First-principles data

RPBE predicts that the asymmetric 52.2° grain boundary (3 -4 0)/(2 -11 10) (Σ75) in CsCl-type IrAl (remark: not checked against measurements) has a grain boundary energy of 1.34 J/m².

GGA-PBEsol predicts that the Σ83 (735)[11-2] symmetric tilt grain boundary in CsCl-type RhAl (remark: not checked against measurements) has a grain boundary energy of 1.556 J/m².

RPBE gives the (50-51) twin grain boundary in WC-structure MoP (remark: not checked against measurements; a lower structure may exist; may depend on the cell's size) a grain boundary energy of 1.314 J/m².

r²SCAN gives the Σ43 (556)[1-10] symmetric tilt grain boundary in bcc W (remark: this method missed its lab check) a grain boundary energy of 2.675 J/m² and an excess volume per area of 0.30 Å.

r²SCAN predicts that the symmetric tilt grain boundary (221)[1-10] of C11b-type MoSi2 (remark: not checked against measurements) has a grain boundary energy of 1.814 J/m² and an excess volume per area of 0.19 Å.

RPBE predicts that the Σ75 (7-51)[11-2] symmetric tilt grain boundary in fluorite CoSi2 (remark: not checked against measurements; may include another fault beside the boundary; a lower structure may exist; may depend on the cell's size) has a grain boundary energy of 1.003 J/m².

RPBE predicts that the (11-24)[1-100] symmetric tilt grain boundary in AlB2-type TiB2 (remark: not checked against measurements; a lower structure may exist) has a grain boundary energy of 3.262 J/m².

r²SCAN gives the (32-53) twin boundary in hcp Zr (remark: this method missed its lab check; a lower structure may exist; may depend on the cell's size) a grain boundary energy of 0.631 J/m² and an excess volume per area of 0.00 Å.

GGA-PBEsol gives the Σ13 (31-40)[0001] symmetric tilt grain boundary in hcp Os (remark: the same calculation in r2SCAN missed its lab check) a grain boundary energy of 2.530 J/m².

r²SCAN gives the asymmetric 45.0° grain boundary (4 -4 1)/(-1 -14 10) (Σ99) in CsCl-type RuAl (remark: not checked against measurements) a grain boundary energy of 1.79 J/m².

GGA-PBEsol gives the Σ13 (431)[-111] symmetric tilt grain boundary in rock-salt MgO (remark: not checked against measurements) a grain boundary energy of 2.295 J/m².

GGA-PBEsol gives the Σ33 (118)[1-10] symmetric tilt grain boundary in bcc Mo (remark: the same calculation in r2SCAN missed its lab check) a grain boundary energy of 1.928 J/m².

RPBE predicts that the (774)[1-10] symmetric tilt CSL boundary (Σ = 57) in BCC Ta (remark: the same calculation in r2SCAN missed its lab check) has a grain boundary energy of 1.384 J/m².

GGA-PBEsol gives the (013) twin grain boundary in MnP-structure NiSi (remark: not checked against measurements) a grain boundary energy of 0.457 J/m².

GGA-PBEsol gives the (10-12) twin grain boundary in WC-structure TaN (remark: not checked against measurements) a grain boundary energy of 1.371 J/m².

r²SCAN predicts that the Σ33 (714)[11-2] symmetric tilt grain boundary in fcc Cu (remark: this method missed its lab check) has a grain boundary energy of 0.901 J/m² and an excess volume per area of 0.29 Å.

r²SCAN gives the Σ11 (113)[1-10] symmetric tilt grain boundary in bcc Nb (remark: this method missed its lab check) a grain boundary energy of 1.134 J/m² and an excess volume per area of 0.16 Å.

GGA-PBEsol gives the asymmetric Σ11 (995)/(-3 -3 13) [1-10] tilt grain boundary in face-centered cubic iridium (remark: the same calculation in r2SCAN missed its lab check) a grain boundary energy of 1.459 J/m².

RPBE predicts that the Σ9 (552)/(-1-12)[1-10] asymmetric tilt grain boundary in fcc Rh (remark: the same calculation in r2SCAN missed its lab check) has a grain boundary energy of 1.184 J/m².

r²SCAN predicts that the fcc Al Σ9[1-10](11 11 -1)/(-1-11) ATGB (remark: this method missed its lab check) has a grain boundary energy of 0.613 J/m² and an excess volume per area of 0.43 Å.

GGA-PBEsol gives the asymmetric 85° grain boundary (3 2 -5)/(-2 1 -13) in D023 Al3Zr (remark: not checked against measurements) a grain boundary energy of 1.23 J/m².

r²SCAN predicts that the Σ25 (710)[001] symmetric tilt grain boundary in diamond-cubic Si (remark: not checked against measurements) has a grain boundary energy of 0.747 J/m² and an excess volume per area of 0.27 Å.

r²SCAN gives the asymmetric 50.1° grain boundary (2 -3 0)/(-2 8 -7) (Σ39) in L12 Al3Sc (remark: not checked against measurements) a grain boundary energy of 1.18 J/m².

GGA-PBEsol predicts that symmetric [1-100] tilt GB on the (22-43) plane in hcp Ti (remark: the same calculation in r2SCAN missed its lab check; the boundary is a wide layer) has a grain boundary energy of 0.649 J/m².

RPBE predicts that the Σ57 (227)[1-10] symmetric tilt grain boundary in CsCl-type NiAl (remark: not checked against measurements) has a grain boundary energy of 1.026 J/m².

RPBE gives the (021) twin boundary in C54 TiSi2 (with a the shortest axis and c the longest) (remark: not checked against measurements) a grain boundary energy of 1.221 J/m².

RPBE gives the Σ3 ATGB with boundary planes (110) and (114) and tilt axis [1-10] in cubic rock-salt TaC (remark: not checked against measurements) a grain boundary energy of 1.414 J/m².

GGA-PBEsol gives the Σ51 (117)[1-10] symmetric tilt grain boundary in fluorite NiSi2 (remark: not checked against measurements; a lower structure may exist; may depend on the cell's size) a grain boundary energy of 1.018 J/m².

r²SCAN gives the Σ9 (114)[1-10] symmetric tilt grain boundary in rock-salt ZrN (remark: not checked against measurements) a grain boundary energy of 2.28 J/m² and an excess volume per area of 0.77 Å.

GGA-PBEsol predicts that the asymmetric 56° grain boundary (5 -1 2)/(2 -1 -1) in FeB-type TiSi (remark: not checked against measurements; a lower structure may exist) has a grain boundary energy of 1.58 J/m².

r²SCAN gives the Σ17 (530)[001] symmetric tilt grain boundary in C11b WSi2 (remark: not checked against measurements) a grain boundary energy of 1.792 J/m² and an excess volume per area of 0.20 Å.

GGA-PBEsol gives the asymmetric 48.9° grain boundary (1 -4 0)/(-10 -2 7) (Σ51) in L12 Al3Li (remark: not checked against measurements) a grain boundary energy of 0.6 J/m².